DFT results

With r²SCAN+rVV10, we obtain for alpha-germanium nitride a density of 5.27 g/cm³, an energy above competing phases of -199 meV/atom and a cohesive energy of 4.71 eV/atom. In experiments on it, the density is 5.25 g/cm³ (α).
With r2SCAN, we obtain for SrSc2W4Sb in Cmcm a density of 9.82 g/cm³, an energy above competing phases of 78 meV/atom, a cohesive energy of 5.83 eV/atom and a states at Fermi level of 0.60 per eV per atom.
With r2SCAN, we obtain for chalcopyrite MnSnAs2 a density of 5.10 g/cm³, an energy above competing phases of 28 meV/atom and a cohesive energy of 3.29 eV/atom.
Calculations on rhombohedral Zr6Pb3C4 in R3m with r2SCAN yield a density of 8.68 g/cm³, an energy above competing phases of 50 meV/atom, a cohesive energy of 6.40 eV/atom and a states at Fermi level of 0.34 per eV per atom.
Calculations on YbSiN2 in I-42d with r2SCAN yield a density of 7.92 g/cm³, an energy above competing phases of 77 meV/atom and a cohesive energy of 5.46 eV/atom.
With r2SCAN, we obtain for orthorhombic YTiO2N in P2_12_12_1 a density of 5.30 g/cm³, an energy above competing phases of 59 meV/atom and a cohesive energy of 6.86 eV/atom.
With r2SCAN, we obtain for cubic TiMnIr2 in Fm-3m a density of 13.97 g/cm³, an energy above competing phases of -53 meV/atom, a cohesive energy of 6.32 eV/atom and a states at Fermi level of 0.12 per eV per atom.
With r2SCAN, we obtain for Al3BC in P3m1 a density of 2.80 g/cm³, an energy above competing phases of 263 meV/atom, a cohesive energy of 4.85 eV/atom and a states at Fermi level of 0.07 per eV per atom.
With r²SCAN+D4, we obtain for trigonal SiS2 (silicon disulfide) in P-3c1 a density of 2.67 g/cm³ and an energy above competing phases of 112 meV/atom. In experiments on SiS2 (orthorhombic, Ibam), the density is 2.02 g/cm³.
Calculations on BaPt2Sn in P63/mmc with r2SCAN yield a density of 10.36 g/cm³, an energy above competing phases of 69 meV/atom, a cohesive energy of 4.96 eV/atom and a states at Fermi level of 0.47 per eV per atom.
Calculations on orthorhombic KLiSiAs2 in Fddd with r2SCAN yield a density of 3.07 g/cm³, an energy above competing phases of -30 meV/atom and a cohesive energy of 3.16 eV/atom.
With r2SCAN, we obtain for cubic LiCoH3 in Pm-3m a density of 3.42 g/cm³, an energy above competing phases of 18 meV/atom, a cohesive energy of 2.90 eV/atom and a states at Fermi level of 0.06 per eV per atom.